DFT results

1. the aqueous conversion of [ReO3(OH)(H2O)] (distorted trigonal bipyramidal, singlet) to [ReO3(OH)] (tetrahedral, singlet), balanced by liquid water: LC-ωPBE-D3(BJ)/SMD//B3LYP-D4 with no outer waters (remark: not checked against measurements) ΔG°(25 °C) -14.7 kJ mol⁻¹
2. amorphous In-Ga-Zn-O (In:Ga:Zn = 3:1:2), In atom (bonded to 6 O; 3.72 Å from the defect) at an O vacancy holding one H (charge +1; as H on metal; the missing O was bonded to 3 In; nearest metals In at 2.0 Å, In at 2.3 Å, In at 2.5 Å, Zn at 3.6 Å and In at 3.7 Å): r2SCAN (remark: such values missed their lab check, which had only other elements; a learned potential made the glass) indium-115 quadrupolar coupling C_Q -234 MHz, asymmetry parameter of the nuclear quadrupole interaction 0.34
3. reaction Hf(SH)(g) + e⁻ → Hf⁺(g) + SH⁻(g) + e⁻: PBE0-D3(BJ)//ωB97X-D3(BJ) (remark: not checked against measurements; an atom's spin-orbit lowering may be too small; the neutral has a lower form) 0 K thermochemical limit for the reaction 8.17 eV
4. wurtzite GaN [P63mc], B on Ga's site: HSE06 B–N nearest-neighbour bond length for charge 0 1.66 Å, off-center distance of the B dopant, charge state 0 0.01 Å
5. one Na atom on free-standing monolayer h-BN with a single B vacancy, at 6% biaxial tension: rev-vdW-DF2 on r2SCAN+rVV10 geometries (remark: the same calculation in r2SCAN+rVV10 missed its lab check) E_b at the lowest-energy site, relative to the free atom (positive = bound) 4.11 eV, transition-state energy for penetration relative to the free atom -2.54 eV, lowest-energy-site energy with respect to an adatom on the pristine monolayer -3.95 eV, saddle-point energy for permeation through the sheet, relative to an adatom on the pristine sheet -2.38 eV
6. gas-phase dissociative electron attachment e⁻ + TiCl(OEt) → Ti(OEt) + Cl⁻: ωB97M-V//ωB97X-D3(BJ) (remark: not checked against measurements; a ground state's spin is unsure) 0 K thermochemical limit for the reaction 1.70 eV
7. Au–Pb pair (neutral atoms, isolated), lowest-lying state found, unrestricted orbitals: scalar-relativistic Hartree-Fock (remark: unlike r2SCAN's) net number of unpaired electrons at 1.6 Å 3
8. Be–Sr pair (neutral atoms, isolated), lowest electronic state found, relative to the separated-atom limit: scalar-relativistic LDA (remark: not checked against measurements) interaction potential at an internuclear distance of 2.4 Å 0.633 eV, interaction potential at an internuclear distance of 2.6 Å 0.296 eV, interaction potential at an internuclear distance of 2.8 Å -0.098 eV, interaction potential at an internuclear distance of 3 Å -0.299 eV
9. PF3 on Al-terminated RuAl(100) with 7.4 preadsorbed Al atoms per nm², surface cell area 1.07 nm²: r2SCAN+rVV10//rev-vdW-DF2 (remark: the same calculation in rev-vdW-DF2 missed its lab check on clean surfaces) chemisorption or physisorption energy (negative if bound) -0.79 eV
10. gaseous GeCl2(py), name: dichloro(pyridine)germanium: binary-encounter-Bethe (BEB) theory on Hartree-Fock orbitals with an ωB97M-V threshold (remark: not checked against measurements) electron-impact ionisation rate coefficient for Maxwellian electrons at kT = 2 eV 6.8e-16 m³/s, electron-impact ionisation rate coefficient for Maxwellian electrons at kT = 3 eV 5.1e-15 m³/s, electron-impact ionisation rate coefficient for Maxwellian electrons at kT = 5 eV 3.1e-14 m³/s, electron-impact ionisation rate coefficient for Maxwellian electrons at kT = 10 eV 1.5e-13 m³/s
11. 2H-WS2 (P63/mmc) with As on 1.56% of the S sites (5.7×10²⁰ cm⁻³), bulk layered crystal, periodic array of neutral dopants, at the undoped r2SCAN+rVV10 lattice, no spin-orbit coupling: TASK on r2SCAN+rVV10 geometries (remark: the same calculation in HSE06 missed its lab check) optical m* (undoped host, RBA, same hole density p) 0.740 m_e, bare plasma energy for the same number of holes in the rigid bands of the undoped host 1.04 eV
12. a-MoO3 surface (4.1 OH nm⁻²) representing the native oxide of molybdenum, reaction Ru(C6H6)(chd) → C12H13Ru* + H* (by C-H scission; Ru(C6H6)(chd) = (benzene)(1,3-cyclohexadiene)ruthenium), 1.46 nm² supercell: optB88-vdW//r2SCAN+rVV10 (remark: not checked against measurements; one patch of a glass that a learned potential made) reaction energy before product desorption, relative to the separated reactants -1.17 eV
13. the gas-phase reaction Hf(CH3)2Cp2 → HfCp2 + C2H6: ωB97M(2)//PBE0-D3(BJ) (remark: not checked against measurements; a ground state's spin is unsure) reaction enthalpy at 298 K 227.9 kJ mol⁻¹
14. Hf0.5Zr0.5O2 on Si(001) with an interfacial SiO2 layer, O atom (bonded to 2 Hf at 2.02 to 2.11 Å and 1 Zr at 2.12 Å; 0.6 Å into the amorphous Hf0.5Zr0.5O2 from the SiO2/Hf0.5Zr0.5O2 interface nearest the channel's upper face) in a stack: HSE06 ΔSCF (remark: atoms' shifts narrowly missed their lab check; one small model of the interface; includes this model's interface dipole) O 1s CLS (ref. mean BE inside a-SiO2 on the upper channel surface) -0.88 eV
15. amorphous SiO2, one Cl2 molecule, at one cell's lowest site, centred 3.02 Å from the nearest atom of the undisturbed glass, closest contact Cl to O 2.52 Å: rev-vdW-DF2 on r2SCAN+rVV10 geometries (remark: not checked against measurements; a learned potential made the glass) solution energy E_sol (gas-phase reference, negative = bound) -0.25 eV
16. CFClI + Br⁺ + 2e⁻ channel in the electron ionization of gas-phase CFClBrI: B2GP-PLYP-D3(BJ)//ωB97X-D3(BJ) (remark: this method's mean absolute error is over its lab check's limit) 0 K thermochemical limit for the reaction 14.10 eV
17. gas-phase dissociative ionization e⁻ + TiCl(NMe2)2 → Ti(NMe2)2⁺ + Cl + 2 e⁻: ωB97M-V//ωB97X-D3(BJ) (remark: not checked against measurements) 0 K thermochemical limit for the reaction 10.85 eV
18. amorphous Ga-Zn-O with Ga:Zn = 5:1, Ga atom (neighbours O at 1.84, 1.88 and 1.89 Å; H at 1.86 Å; nearest metal Ga at 2.67 Å; 1.53 Å from the defect) at an O vacancy holding one H (charge 0; as H on metal; the missing O was bonded to 3 Ga; nearest metals Ga at 1.5 Å, Ga at 1.8 Å, Ga at 2.1 Å, Ga at 3.2 Å and Ga at 3.7 Å): HSE06 on r2SCAN geometries (remark: not checked against measurements; a learned potential made the glass; this method's Ga and In couplings were 30 to 70% too small in two measured radicals; the isotropic part lacks core polarization; this form is never the stable one in HSE06) ⁶⁹Ga isotropic HFC constant 687 MHz, principal hyperfine parameter A_ii(⁶⁹Ga), smallest by absolute value 643 MHz, ⁶⁹Ga HFC tensor principal value of intermediate magnitude 650 MHz, principal value of A(⁶⁹Ga) with the largest magnitude 769 MHz
19. H_i in a-In-Ga-Zn-O (In:Ga:Zn = 1:1:4), in charge state +1, bonded as H–O(Zn)3 with O–Zn distances 1.97, 2.08, 2.21 Å, next O 2.02 Å from H: r2SCAN (remark: a learned potential made the glass; this method's wavenumbers just missed their lab check) harmonic ν(O-H) 3526 cm⁻¹, d_O-H 0.976 Å, H Bader charge 0.60 e
20. Si–H bond cleavage by aqueous HCl in Si(OSiH3)3-H (a cluster model of the native oxide on Si), 3 additional explicit water molecules, 1 M preassociated etchant, direct pathway without adduct formation: ωB97M-V/C-PCM//B3LYP-D4 (remark: this method missed its lab check) ΔG‡ at 25 °C (maximum rise in G from the reactants or any prior minimum) 135.7 kJ mol⁻¹, lg(k/s⁻¹) per bond from Eyring theory at 25 °C and c(preassociated etchant) = 1 mol/L -11.0
21. O3 adsorbed on hydroxylated bixbyite In2O3(111), with 3.4 bridging OH per nm², coverage 0.56 per nm², intact: r2SCAN+rVV10 net Bader charge of the adsorbate -0.28 e, change in vacuum level on adsorption 0.00 eV
22. an O vacancy near the interface of amorphous Al2O3 on amorphous SiO2, 0.5 Å into the amorphous Al2O3 from interface 2, at a site bonded to 3 Al: HSE06 (remark: one site in one model; includes a wider rearrangement of the stack; not converged with the cell's size; a lower structure may be missing; this method missed its lab check) spacing of the (q/q−1) and (q+1/q) charge transition levels, U_eff = ε(q/q−1) − ε(q+1/q), at q = +1 -1.01 eV
23. clean amorphous Al2O3, surface O atom (bonded to 3 Al; 0.7 Å below the surface's top heavy atom): r2SCAN+rVV10 (remark: one small patch, and a learned potential made the glass) length of the shortest oxygen–aluminum bond 1.70 Å, longest O-Al bond distance 1.96 Å
24. pristine Ru(0001), reaction [C2H3O2]* + TiCl4 → Cl* + [C2H3O2]TiCl3* at a full inhibitor layer of acetic acid (bound by AcOH → C2H3O2* + ½ H2; 7.6 per nm²), less one molecule per cell,, in-plane cell area 1.57 nm², pressure of the gas 10 Pa: transition-state theory on r2SCAN+rVV10 (remark: not checked against measurements; from a constrained structure, not a true saddle; the product can fall back, so it assumes a further step that takes 1 s; with estimated vibrations) log10 of the site-normalised net rate (s⁻¹) at 150 °C, parallel reactions not considered 4.0, log10 of the site-normalised net rate (s⁻¹) at 250 °C, parallel reactions not considered 2.7, log10 of the site-normalised net rate (s⁻¹) at 350 °C, parallel reactions not considered 0.3